DFT results

PBEsol on r2SCAN+rVV10 geometries run on Sc(Zr) substitutional point defect at the 180° domain wall with (010) wall plane in FE orthorhombic Pca2_1 ZrO2, tetragonal mode in phase across the wall, in-register polar layers, -1 charge state, defect position (0, 0, 0) in nonpolar parent cell units, one defect every 54 Å² of wall, non-crossing wall motion (O within its cation tetrahedron) (remark: not checked against measurements; the wall slides freely from some places; uncorrected for its images' field, which can attract the wall) finished: Ea for domain-wall motion past the defect (overall, easy direction) = 0.270 eV, maximum cumulative energy rise as the domain wall passes the defect, harder direction = 0.270 eV
B3LYP-D4/C-PCM run on third transition state in the aqueous cleavage of the Si-N bond of Si(NHSiH3)2(NH2)-NHSiH3 (a cluster model of silicon nitride) by water, 3 further explicit waters, in pure water, associative path; at this point: Si-N breaks finished: distance between the central Si and the leaving N = 2.395 angstrom, magnitude of the unstable-mode frequency = 137 cm⁻¹